formula	case	method	closest N(ads)–Al(surf) contact [Å]	d(C–C) in the adsorbate [Å]	intra-adsorbate C–N bond length [Å]
(CH3)3CN adsorbed on Al-terminated Al3Ta(110) precovered with 17.2 Al per nm²	1.4 nm² cell	rev-vdW-DF2	1.93	1.53	1.51